* PbS2Sn (space group No. 74): MACE-MPA-0 (machine-learned potential) total energy with respect to the R-3m-ordered phase 0.577 meV per atom
* PdPt (space group Fd-3m): EAM (force field) total energy with respect to the R-3m-ordered phase 0.935 meV per atom
* CNNb2 (space group No. 74): DFT (r2SCAN) (remark: doubtful) total energy with respect to the R-3m-ordered phase 21.93 meV per atom
* MgO2Zn (space group No. 74): DFT-PBE (remark: doubtful: it includes the strain energy of another functional's geometry) total energy with respect to the R-3m-ordered phase -3.568 meV per atom